1. KMoO(PO4)Cl (space group #129): r2SCAN+U average net Bader charge per K atom 0.90 e, average net Bader charge per Mo atom 2.65 e, average net Bader charge per P atom 3.89 e, average net Bader charge per O atom -1.34 e, average net Bader charge per Cl atom -0.75 e
2. KNaCuBr3 (space group #11): r2SCAN bandgap (r2SCAN, SOC not included) 2.45 eV